[DFT (r2SCAN)] amorphous InGaZnO4 of low density (5.24 g/cm³), Zn atom (bonded to 4 O; 2.16 Å from the defect) at an O vacancy holding one H (charge -1; as H on metal; the missing O was bonded to 2 In and 1 Zn; nearest metals In at 1.6 Å, In at 1.8 Å, Zn at 2.2 Å, Zn at 2.6 Å and In at 3.4 Å) (remark: such values missed their lab check; a learned potential made the glass; metals trap two of the electrons, and in HSE06 such forms are almost never as stable as charge +1; the sign means little, as η is near 1): nuclear quadrupole coupling constant C_Q of ⁶⁷Zn = -19.6 MHz, η (EFG) = 0.97